[r2SCAN meta-GGA] Ge2MoTi2 (P4/mbm): titanium electric field gradient (Vzz) = -1.68 ×10²¹ V/m², Ti-site field-gradient asymmetry parameter = 0.84, unsigned quadrupole coupling constant (QCC) of Ti = 10.0 MHz, maximum titanium nuclear quadrupole resonance (NQR) frequency = 1.98 MHz, molybdenum electric field gradient (Vzz) = 1.33 ×10²¹ V/m², Mo-site field-gradient asymmetry parameter = 0.00
[r2SCAN meta-GGA] Be3O8P2 (C2/c): phosphorus electric field gradient (Vzz) = 2.57 ×10²¹ V/m², P-site field-gradient asymmetry parameter = 0.43
[r2SCAN meta-GGA] MgNi2Sc2 (P4/mbm): scandium electric field gradient (Vzz) = 2.36 ×10²¹ V/m², Sc-site field-gradient asymmetry parameter = 0.01, unsigned quadrupole coupling constant (QCC) of Sc = 12.6 MHz, maximum scandium nuclear quadrupole resonance (NQR) frequency = 2.69 MHz, magnesium electric field gradient (Vzz) = 1.92 ×10²¹ V/m², Mg-site field-gradient asymmetry parameter = 0.00
[r2SCAN+rVV10] Ag6Cl12Ru (R-3): silver electric field gradient (Vzz) = -3.93 ×10²¹ V/m², Ag-site field-gradient asymmetry parameter = 0.61, ruthenium electric field gradient (Vzz) = 2.93 ×10²¹ V/m², Ru-site field-gradient asymmetry parameter = 0.00, unsigned quadrupole coupling constant (QCC) of Ru = 32.6 MHz, maximum ruthenium nuclear quadrupole resonance (NQR) frequency = 9.79 MHz
[r2SCAN meta-GGA] Ba2BiGaO6 (R-3m): bismuth electric field gradient (Vzz) = -2.90 ×10²¹ V/m², Bi-site field-gradient asymmetry parameter = 0.00, unsigned quadrupole coupling constant (QCC) of Bi = 29.5 MHz, maximum bismuth nuclear quadrupole resonance (NQR) frequency = 4.92 MHz
[r2SCAN+rVV10] Br6K5Li (C2/m): lithium electric field gradient (Vzz) = -0.012 ×10²¹ V/m², Li-site field-gradient asymmetry parameter = 0.13, unsigned quadrupole coupling constant (QCC) of Li = 0.012 MHz, maximum lithium nuclear quadrupole resonance (NQR) frequency = 0.006 MHz
[r2SCAN meta-GGA] BBe2BrO3 (R-3c): bromine electric field gradient (Vzz) = 28.5 ×10²¹ V/m², Br-site field-gradient asymmetry parameter = 0.00, unsigned quadrupole coupling constant (QCC) of Br = 213 MHz, maximum bromine nuclear quadrupole resonance (NQR) frequency = 107 MHz
[r2SCAN+U] FeLi2O6Pu (R3): iron electric field gradient (Vzz) = -0.44 ×10²¹ V/m², Fe-site field-gradient asymmetry parameter = 0.00
[r2SCAN+U] K4O12TiU3 (I4/mmm): potassium electric field gradient (Vzz) = -1.36 ×10²¹ V/m², K-site field-gradient asymmetry parameter = 0.06, unsigned quadrupole coupling constant (QCC) of K = 1.98 MHz, maximum potassium nuclear quadrupole resonance (NQR) frequency = 0.993 MHz, titanium electric field gradient (Vzz) = 5.31 ×10²¹ V/m², Ti-site field-gradient asymmetry parameter = 0.00
[r2SCAN meta-GGA] AgF6V (P4_2/mcm): silver electric field gradient (Vzz) = 1.43 ×10²¹ V/m², Ag-site field-gradient asymmetry parameter = 0.00, vanadium electric field gradient (Vzz) = 0.091 ×10²¹ V/m², V-site field-gradient asymmetry parameter = 0.72, unsigned quadrupole coupling constant (QCC) of V = 0.115 MHz, maximum vanadium nuclear quadrupole resonance (NQR) frequency = 0.023 MHz
[r2SCAN meta-GGA] AgSn3Sr2 (Cm): silver electric field gradient (Vzz) = -1.62 ×10²¹ V/m², Ag-site field-gradient asymmetry parameter = 0.63
[r2SCAN meta-GGA] Lu4N2S3 (C2/m): nitrogen electric field gradient (Vzz) = -2.02 ×10²¹ V/m², N-site field-gradient asymmetry parameter = 0.04, unsigned quadrupole coupling constant (QCC) of N = 0.999 MHz, maximum nitrogen nuclear quadrupole resonance (NQR) frequency = 0.759 MHz
[r2SCAN meta-GGA] Au2CuIn3La3 (P-62m): lanthanum electric field gradient (Vzz) = 2.24 ×10²¹ V/m², La-site field-gradient asymmetry parameter = 0.80, unsigned quadrupole coupling constant (QCC) of La = 11.2 MHz, maximum lanthanum nuclear quadrupole resonance (NQR) frequency = 2.23 MHz, indium electric field gradient (Vzz) = 5.78 ×10²¹ V/m², In-site field-gradient asymmetry parameter = 0.23
[r2SCAN meta-GGA] MgPdTi (P4/nmm): magnesium electric field gradient (Vzz) = -0.05 ×10²¹ V/m², Mg-site field-gradient asymmetry parameter = 0.00, unsigned quadrupole coupling constant (QCC) of Mg = 0.261 MHz, maximum magnesium nuclear quadrupole resonance (NQR) frequency = 0.078 MHz, titanium electric field gradient (Vzz) = 0.88 ×10²¹ V/m², Ti-site field-gradient asymmetry parameter = 0.00
[r2SCAN meta-GGA] BaLa2Zn3 (P4/mmm): barium electric field gradient (Vzz) = -8.49 ×10²¹ V/m², Ba-site field-gradient asymmetry parameter = 0.00, unsigned quadrupole coupling constant (QCC) of Ba = 48.5 MHz, maximum barium nuclear quadrupole resonance (NQR) frequency = 24.2 MHz, lanthanum electric field gradient (Vzz) = 5.07 ×10²¹ V/m², La-site field-gradient asymmetry parameter = 0.00
[r2SCAN meta-GGA] CuP2 (C2/c): copper electric field gradient (Vzz) = 6.06 ×10²¹ V/m², Cu-site field-gradient asymmetry parameter = 0.13, unsigned quadrupole coupling constant (QCC) of Cu = 32.2 MHz, maximum copper nuclear quadrupole resonance (NQR) frequency = 16.2 MHz, phosphorus electric field gradient (Vzz) = -5.16 ×10²¹ V/m², P-site field-gradient asymmetry parameter = 0.94
[r2SCAN meta-GGA] K3Tl3SnO8 (R-3m): potassium electric field gradient (Vzz) = -4.16 ×10²¹ V/m², K-site field-gradient asymmetry parameter = 0.36, unsigned quadrupole coupling constant (QCC) of K = 6.06 MHz, maximum potassium nuclear quadrupole resonance (NQR) frequency = 3.10 MHz, thallium electric field gradient (Vzz) = 17.5 ×10²¹ V/m², Tl-site field-gradient asymmetry parameter = 0.07
[r2SCAN meta-GGA] Ca6N2Se3 (R-3c): calcium electric field gradient (Vzz) = 4.60 ×10²¹ V/m², Ca-site field-gradient asymmetry parameter = 0.58, unsigned quadrupole coupling constant (QCC) of Ca = 4.54 MHz, maximum calcium nuclear quadrupole resonance (NQR) frequency = 0.939 MHz, selenium electric field gradient (Vzz) = -2.58 ×10²¹ V/m², Se-site field-gradient asymmetry parameter = 0.64
[r2SCAN meta-GGA] scheelite-type O4VY: oxygen electric field gradient (Vzz) = 3.09 ×10²¹ V/m², O-site field-gradient asymmetry parameter = 0.58, unsigned quadrupole coupling constant (QCC) of O = 1.92 MHz, maximum oxygen nuclear quadrupole resonance (NQR) frequency = 0.543 MHz
[r2SCAN meta-GGA] Bi2Co2ScTa (Pmn2_1): scandium electric field gradient (Vzz) = 1.13 ×10²¹ V/m², Sc-site field-gradient asymmetry parameter = 0.08, unsigned quadrupole coupling constant (QCC) of Sc = 6.00 MHz, maximum scandium nuclear quadrupole resonance (NQR) frequency = 1.28 MHz, tantalum electric field gradient (Vzz) = -3.14 ×10²¹ V/m², Ta-site field-gradient asymmetry parameter = 0.46
[r2SCAN+rVV10] Ag2BiCl6K (R3): potassium electric field gradient (Vzz) = 0.83 ×10²¹ V/m², K-site field-gradient asymmetry parameter = 0.00, unsigned quadrupole coupling constant (QCC) of K = 1.21 MHz, maximum potassium nuclear quadrupole resonance (NQR) frequency = 0.604 MHz, bismuth electric field gradient (Vzz) = -2.18 ×10²¹ V/m², Bi-site field-gradient asymmetry parameter = 0.00
[r2SCAN+U] CrInMgO4 (P4_122): magnesium electric field gradient (Vzz) = 0.13 ×10²¹ V/m², Mg-site field-gradient asymmetry parameter = 0.10, unsigned quadrupole coupling constant (QCC) of Mg = 0.624 MHz, maximum magnesium nuclear quadrupole resonance (NQR) frequency = 0.187 MHz, indium electric field gradient (Vzz) = -4.55 ×10²¹ V/m², In-site field-gradient asymmetry parameter = 0.35
[r2SCAN+rVV10] Ce2PaS6Tl2 (C2/m): thallium electric field gradient (Vzz) = -5.98 ×10²¹ V/m², Tl-site field-gradient asymmetry parameter = 0.02
[r2SCAN meta-GGA] Cr4Ga3Mn2N3 (C2/c): manganese electric field gradient (Vzz) = -1.03 ×10²¹ V/m², Mn-site field-gradient asymmetry parameter = 0.44, unsigned quadrupole coupling constant (QCC) of Mn = 8.20 MHz, maximum manganese nuclear quadrupole resonance (NQR) frequency = 2.38 MHz
[r2SCAN meta-GGA] CLu2Te (P6_3/mmc): lutetium electric field gradient (Vzz) = 5.14 ×10²¹ V/m², Lu-site field-gradient asymmetry parameter = 0.00, unsigned quadrupole coupling constant (QCC) of Lu = 434 MHz, maximum lutetium nuclear quadrupole resonance (NQR) frequency = 92.9 MHz, carbon electric field gradient (Vzz) = 0.21 ×10²¹ V/m², C-site field-gradient asymmetry parameter = 0.00
[r2SCAN+rVV10] ClHSeTl2 (P2_1/m): chlorine electric field gradient (Vzz) = 1.60 ×10²¹ V/m², Cl-site field-gradient asymmetry parameter = 0.49, unsigned quadrupole coupling constant (QCC) of Cl = 3.15 MHz, maximum chlorine nuclear quadrupole resonance (NQR) frequency = 1.64 MHz
[r2SCAN+rVV10] S6TiZr (Pm): zirconium electric field gradient (Vzz) = 0.81 ×10²¹ V/m², Zr-site field-gradient asymmetry parameter = 0.47, unsigned quadrupole coupling constant (QCC) of Zr = 3.45 MHz, maximum zirconium nuclear quadrupole resonance (NQR) frequency = 0.994 MHz, titanium electric field gradient (Vzz) = 0.80 ×10²¹ V/m², Ti-site field-gradient asymmetry parameter = 0.71
[r2SCAN meta-GGA] Ga4Sc2Zr (I4/mmm): scandium electric field gradient (Vzz) = -0.17 ×10²¹ V/m², Sc-site field-gradient asymmetry parameter = 0.00, unsigned quadrupole coupling constant (QCC) of Sc = 0.906 MHz, maximum scandium nuclear quadrupole resonance (NQR) frequency = 0.194 MHz, zirconium electric field gradient (Vzz) = 13.2 ×10²¹ V/m², Zr-site field-gradient asymmetry parameter = 0.00
[r2SCAN+rVV10] LaSe2Y (R-3m): selenium electric field gradient (Vzz) = 0.01 ×10²¹ V/m²
[r2SCAN meta-GGA] Ni14RhZn (Amm2): rhodium electric field gradient (Vzz) = -2.40 ×10²¹ V/m², Rh-site field-gradient asymmetry parameter = 0.44, zinc electric field gradient (Vzz) = -2.49 ×10²¹ V/m², Zn-site field-gradient asymmetry parameter = 0.12, unsigned quadrupole coupling constant (QCC) of Zn = 7.36 MHz, maximum zinc nuclear quadrupole resonance (NQR) frequency = 2.20 MHz
[r2SCAN meta-GGA] AgPd2Sc3 (P4/mmm): palladium electric field gradient (Vzz) = -1.05 ×10²¹ V/m², Pd-site field-gradient asymmetry parameter = 0.00, unsigned quadrupole coupling constant (QCC) of Pd = 16.8 MHz, maximum palladium nuclear quadrupole resonance (NQR) frequency = 5.05 MHz, silver electric field gradient (Vzz) = 1.09 ×10²¹ V/m², Ag-site field-gradient asymmetry parameter = 0.00
[r2SCAN+U] MgMnO7P2 (P-1): magnesium electric field gradient (Vzz) = 0.74 ×10²¹ V/m², Mg-site field-gradient asymmetry parameter = 0.20, unsigned quadrupole coupling constant (QCC) of Mg = 3.55 MHz, maximum magnesium nuclear quadrupole resonance (NQR) frequency = 1.06 MHz, manganese electric field gradient (Vzz) = 7.47 ×10²¹ V/m², Mn-site field-gradient asymmetry parameter = 0.09